{"compound": "α-quartz SiO2(0001) with 9.7 geminal silanols per nm²", "system": "gain peak (mostly the O-H stretch of hydrogen-bonded OH bonded to Hf and Si) in the infrared difference spectrum (after less before, reacting groups only, field normal to the surface, 20 cm-1 line width) of the step O-H* + HfCl4 → O-HfCl3* + HCl, 1.4 nm² cell", "method": "r²SCAN+rVV10", "remark": "not checked against measurements; the product may have lower forms", "increase in infrared intensity per cell (equivalent single line of the same height) [km/mol]": 18}
{"compound": "bare silicon (001) surface with a 2×1 reconstruction", "system": "gain peak (mostly the symmetric B-H stretch of BH2 bonded to Si) in the infrared difference spectrum (after less before, reacting groups only, field normal to the surface, 20 cm-1 line width) of the step BH3(g) → BH2* + H* (at the two atoms of one dimer (bare Si and bare Si)), A_cell = 2.4 nm²", "method": "r²SCAN+rVV10", "remark": "not checked against measurements; the product may have lower forms", "increase in infrared intensity per cell (equivalent single line of the same height) [km/mol]": 25}